Simulation summary

PET-OMat-S (machine-learned potential) predicts that LaY3Co2In2 [Cm] has a modulus of rigidity (Hill average) of 23.11 GPa, a Hill-averaged Young's modulus of 60.52 GPa, a maximum zone-centre phonon frequency ω_max of the modelled cell of 189.7 1/cm, an energy relative to the composition-weighted average of La2CoIn and Y2CoIn in their Cmcm forms of 5.828 meV atom⁻¹, a Voigt-Reuss-Hill Poisson ratio ν_VRH of 0.309 and a polycrystalline P-wave velocity of 3.647 km s⁻¹.
DFT-HSE06 gives ordered ZrPtSn0.25Ge0.25Si0.5 [Pm] a modulus of rigidity (Hill average) of 73.55 GPa, a Hill-averaged Young's modulus of 191.6 GPa, an energy relative to the composition-weighted average of Zr2Pt2GeSi and Zr2Pt2SnSi in their R3m forms of 5.484 meV atom⁻¹, a Voigt-Reuss-Hill Poisson ratio ν_VRH of 0.303, a polycrystalline P-wave velocity of 5.144 km s⁻¹ and a transverse acoustic velocity vT in polycrystalline form of 2.736 km s⁻¹.
DFT-PBEsol gives K2AsOF5 [I4mm] a modulus of rigidity (Hill average) of 9.21 GPa, a Hill-averaged Young's modulus of 23.99 GPa, a C11 of 35.15 GPa, a C12 of 13.18 GPa, a C13 of 13.91 GPa and a C33 of 29.82 GPa.
PET-OMat-S+D3(BJ) (machine-learned potential) predicts that Co1 Na2 O4 Sr1 [I-4] has a modulus of rigidity (Hill average) of 28.97 GPa, a Hill-averaged Young's modulus of 76.58 GPa, a C11 of 181.6 GPa, a C12 of 48.96 GPa, a C13 of 36.92 GPa and a C33 of 83.80 GPa.
MACE-MPA-0 (machine-learned potential) predicts that ordered Sn0.3125Ge0.25Si0.4375 [Pm] has a modulus of rigidity (Hill average) of 26.70 GPa, a Hill-averaged Young's modulus of 69.60 GPa, a Voigt-Reuss-Hill Poisson ratio ν_VRH of 0.304 and a Vickers hardness HV from an empirical formula of 4.031 GPa.
PET-OMat-S (machine-learned potential) predicts that Hf4Ni4Si5Ge3 [Cm] has a modulus of rigidity (Hill average) of 43.32 GPa, a Hill-averaged Young's modulus of 118.5 GPa, a maximum zone-centre phonon frequency ω_max of the modelled cell of 490.2 1/cm, an energy relative to the composition-weighted average of HfNiSi2 and HfNiGe2 in their Cmcm forms of 20.78 meV atom⁻¹, a Voigt-Reuss-Hill Poisson ratio ν_VRH of 0.368 and a polycrystalline P-wave velocity of 4.794 km s⁻¹.
DFT-r2SCAN predicts that ZnAl2Se4 [Fd-3m] has a modulus of rigidity (Hill average) of 39.33 GPa, a Hill-averaged Young's modulus of 100.7 GPa, a C11 of 105.7 GPa, a C12 of 61.48 GPa, a C44 of 57.80 GPa and a Voigt-Reuss-Hill Poisson ratio ν_VRH of 0.280.
MACE-MPA-0 (machine-learned potential) gives Ca1 Sc1 Se2 [P4/mmm] a modulus of rigidity (Hill average) of 38.07 GPa, a Hill-averaged Young's modulus of 94.03 GPa, a C11 of 106.5 GPa, a C12 of 54.22 GPa, a C13 of 18.86 GPa and a C33 of 135.8 GPa.
PET-OMat-S (machine-learned potential) predicts that C5 Nb1 Zr4 [I4/mmm] has a modulus of rigidity (Hill average) of 164.4 GPa, a Hill-averaged Young's modulus of 397.3 GPa, a C11 of 439.0 GPa, a C12 of 138.8 GPa, a C13 of 100.2 GPa and a C33 of 486.9 GPa.
MACE-MPA-0 (machine-learned potential) predicts that Mg3 Pd4 Ta1 [P4/mmm] has a modulus of rigidity (Hill average) of 50.20 GPa, a Hill-averaged Young's modulus of 131.1 GPa, a C11 of 177.0 GPa, a C12 of 65.46 GPa, a C13 of 93.54 GPa and a C33 of 153.2 GPa.
PET-OMAD-S (machine-learned potential) gives Ir1 Rh2 Zn3 Zr3 [P-62m] a modulus of rigidity (Hill average) of 46.89 GPa, a Hill-averaged Young's modulus of 127.3 GPa, a C11 of 228.9 GPa, a C12 of 134.9 GPa, a C13 of 129.0 GPa and a C33 of 150.2 GPa.
DFT-PBEsol predicts that ordered AgAlS1.5Te0.5 [C2] has a modulus of rigidity (Hill average) of 18.86 GPa, a Hill-averaged Young's modulus of 51.56 GPa, a maximum zone-centre phonon frequency ω_max of the modelled cell of 424.9 1/cm, a Voigt-Reuss-Hill Poisson ratio ν_VRH of 0.367, a polycrystalline P-wave velocity of 4.457 km s⁻¹ and a transverse acoustic velocity vT in polycrystalline form of 2.044 km s⁻¹.
PET-MAD-S 1.6 (machine-learned potential) predicts that Mg4CdHg5Te10 [C2] has a modulus of rigidity (Hill average) of 10.68 GPa, a Hill-averaged Young's modulus of 29.29 GPa, a maximum zone-centre phonon frequency ω_max of the modelled cell of 272.5 1/cm, an energy relative to the composition-weighted average of Mg2Cd3Te5 and Mg2Hg3Te5 in their I-4m2 forms of 0.322 meV atom⁻¹, a Voigt-Reuss-Hill Poisson ratio ν_VRH of 0.371 and a polycrystalline P-wave velocity of 2.960 km s⁻¹.
PET-OMat-S (machine-learned potential) predicts that Pd6 Pt2 Rh1 [Immm] has a modulus of rigidity (Hill average) of 52.85 GPa, a Hill-averaged Young's modulus of 144.6 GPa, a maximum zone-centre phonon frequency ω_max of the modelled cell of 194.4 1/cm, an energy relative to the composition-weighted average of RhPt8 and RhPd8 in their I4/mmm forms of -15.25 meV atom⁻¹, a Voigt-Reuss-Hill Poisson ratio ν_VRH of 0.368 and a polycrystalline P-wave velocity of 4.291 km s⁻¹.
PET-MAD-S 1.6 (machine-learned potential) predicts that Cu3AgAl3 [P1] has a modulus of rigidity (Hill average) of 28.04 GPa, a Hill-averaged Young's modulus of 77.33 GPa, a maximum zone-centre phonon frequency ω_max of the modelled cell of 343.5 1/cm, an energy relative to the composition-weighted average of Ag4Al3 and Cu4Al3 in their R3 forms of 26.10 meV atom⁻¹, a Voigt-Reuss-Hill Poisson ratio ν_VRH of 0.379 and a polycrystalline P-wave velocity of 4.703 km s⁻¹.
Stillinger-Weber (force field) predicts that Cd5 Hg1 Te6 [C2] has a modulus of rigidity (Hill average) of 18.93 GPa, a Hill-averaged Young's modulus of 49.46 GPa, a Voigt-Reuss-Hill Poisson ratio ν_VRH of 0.306, a polycrystalline P-wave velocity of 3.299 km s⁻¹, a transverse acoustic velocity vT in polycrystalline form of 1.743 km s⁻¹ and an elastic-constant Debye temperature TD of 179.2 K.
DFT-PBEsol predicts that Sr2PdCuAs4 [Amm2] has a modulus of rigidity (Hill average) of 29.16 GPa, a Hill-averaged Young's modulus of 77.58 GPa, a Voigt-Reuss-Hill Poisson ratio ν_VRH of 0.330, a polycrystalline P-wave velocity of 4.247 km s⁻¹, a transverse acoustic velocity vT in polycrystalline form of 2.139 km s⁻¹ and an elastic-constant Debye temperature TD of 258.8 K.
DFT-r2SCAN predicts that C3 Ge4 Si1 [I-42m] has a modulus of rigidity (Hill average) of 117.4 GPa, a Hill-averaged Young's modulus of 277.4 GPa, a C11 of 262.4 GPa, a C12 of 85.00 GPa, a C13 of 88.36 GPa and a C33 of 256.5 GPa.
SevenNet-0 (machine-learned potential) gives Ba3TaTi2O9 [P-3m1] a modulus of rigidity (Hill average) of 79.19 GPa, a Hill-averaged Young's modulus of 201.2 GPa, a maximum zone-centre phonon frequency ω_max of the modelled cell of 646.9 1/cm, an energy relative to the composition-weighted average of BaTiO3 and BaTaO3 in their Pm-3m forms of -44.05 meV atom⁻¹, a Voigt-Reuss-Hill Poisson ratio ν_VRH of 0.270 and a polycrystalline P-wave velocity of 6.085 km s⁻¹.
MACE-MPA-0 (machine-learned potential) predicts that Ge6 Pb1 Se6 Sn1 Te2 [Pm] has a modulus of rigidity (Hill average) of 11.57 GPa, a Hill-averaged Young's modulus of 30.63 GPa, a maximum zone-centre phonon frequency ω_max of the modelled cell of 186.2 1/cm, a Voigt-Reuss-Hill Poisson ratio ν_VRH of 0.324, a polycrystalline P-wave velocity of 2.737 km s⁻¹ and a transverse acoustic velocity vT in polycrystalline form of 1.397 km s⁻¹.
DFT-PBEsol gives Mg2 O5 Te1 [C2/c] a modulus of rigidity (Hill average) of 67.58 GPa, a Hill-averaged Young's modulus of 173.1 GPa and a Voigt-Reuss-Hill Poisson ratio ν_VRH of 0.281.
PET-OMat-S (machine-learned potential) gives N1 P3 Sc4 [Pm-3m] a modulus of rigidity (Hill average) of 67.30 GPa, a Hill-averaged Young's modulus of 167.9 GPa, a maximum zone-centre phonon frequency ω_max of the modelled cell of 368.4 1/cm, a Voigt-Reuss-Hill Poisson ratio ν_VRH of 0.247, a polycrystalline P-wave velocity of 7.606 km s⁻¹ and a transverse acoustic velocity vT in polycrystalline form of 4.406 km s⁻¹.
PET-OMat-S (machine-learned potential) predicts that ordered Mg0.25Zn0.75Se0.5S0.5 [Cmm2] has a modulus of rigidity (Hill average) of 26.29 GPa, a Hill-averaged Young's modulus of 68.57 GPa, a Voigt-Reuss-Hill Poisson ratio ν_VRH of 0.304, a polycrystalline P-wave velocity of 4.794 km s⁻¹, a transverse acoustic velocity vT in polycrystalline form of 2.545 km s⁻¹ and an elastic-constant Debye temperature TD of 299.4 K.
MACE-MPA-0 (machine-learned potential) gives Al1 Ca1 Pt1 [P4/nmm] a modulus of rigidity (Hill average) of 28.24 GPa, a Hill-averaged Young's modulus of 73.37 GPa, a C11 of 88.86 GPa, a C12 of 38.75 GPa, a C13 of 50.40 GPa and a C33 of 93.63 GPa.
DFT-r2SCAN predicts that RbCdSbBr6 [P312] has a modulus of rigidity (Hill average) of 4.77 GPa, a Hill-averaged Young's modulus of 12.71 GPa, a C11 of 26.87 GPa, a C12 of 15.00 GPa, a C13 of 9.82 GPa and a C33 of 10.49 GPa.
PET-MAD-S 1.6 (machine-learned potential) gives Ru2BiPb3 [C2/m] (remark: doubtful) a modulus of rigidity (Hill average) of 32.32 GPa, a Hill-averaged Young's modulus of 84.95 GPa, a maximum zone-centre phonon frequency ω_max of the modelled cell of 204.9 1/cm, a Voigt-Reuss-Hill Poisson ratio ν_VRH of 0.314, a polycrystalline P-wave velocity of 3.321 km s⁻¹ and a transverse acoustic velocity vT in polycrystalline form of 1.728 km s⁻¹.
DFT-PBEsol gives Ag2 S4 Sn1 Ti1 [Pmn2_1] a modulus of rigidity (Hill average) of 6.36 GPa, a Hill-averaged Young's modulus of 18.14 GPa, a Voigt-Reuss-Hill Poisson ratio ν_VRH of 0.426, a polycrystalline P-wave velocity of 3.280 km s⁻¹ and a transverse acoustic velocity vT in polycrystalline form of 1.176 km s⁻¹.
rVV10 gives PbBi2Po4 [R-3m] a modulus of rigidity (Hill average) of 19.58 GPa, a Hill-averaged Young's modulus of 49.97 GPa, a C11 of 64.20 GPa, a C12 of 19.50 GPa, a C13 of 28.85 GPa and a C33 of 51.92 GPa.
EAM (force field) gives Co2 Fe1 Ni2 Pt5 [P2/m] a modulus of rigidity (Hill average) of 58.93 GPa, a Hill-averaged Young's modulus of 162.3 GPa, a Voigt-Reuss-Hill Poisson ratio ν_VRH of 0.377, a polycrystalline P-wave velocity of 4.261 km s⁻¹, a transverse acoustic velocity vT in polycrystalline form of 1.891 km s⁻¹ and an elastic-constant Debye temperature TD of 271.9 K.
DFT-HSE06 predicts that I4 Mg1 Rb2 [I4/mmm] has a modulus of rigidity (Hill average) of 5.53 GPa, a Hill-averaged Young's modulus of 14.50 GPa, a C11 of 23.58 GPa, a C12 of 5.30 GPa, a C13 of 8.15 GPa and a C33 of 24.12 GPa.
B3LYP predicts that Ca1 O3 Si1 [Cmcm] has a modulus of rigidity (Hill average) of 141.4 GPa, a Hill-averaged Young's modulus of 343.2 GPa, a Voigt-Reuss-Hill Poisson ratio ν_VRH of 0.214, a polycrystalline P-wave velocity of 9.804 km s⁻¹, a transverse acoustic velocity vT in polycrystalline form of 5.915 km s⁻¹ and an elastic-constant Debye temperature TD of 917.9 K. Measurements on Ca1 O3 Si1 (wollastonite, P-1) find a longitudinal speed of sound of 7.48 km/s, a transverse speed of sound of 4.26 km/s and a Debye temperature of 594 K (from elastic constants).
DFT-PBEsol predicts that ordered Rb0.5Na0.5PbSb0.75As0.25 [Cm] has a modulus of rigidity (Hill average) of 10.75 GPa, a Hill-averaged Young's modulus of 27.61 GPa, a maximum zone-centre phonon frequency ω_max of the modelled cell of 163.3 1/cm, an energy relative to the composition-weighted average of RbNaPb2As2 and RbNaPb2Sb2 in their P3m1 forms of 3.016 meV atom⁻¹, a Voigt-Reuss-Hill Poisson ratio ν_VRH of 0.284 and a polycrystalline P-wave velocity of 2.449 km s⁻¹.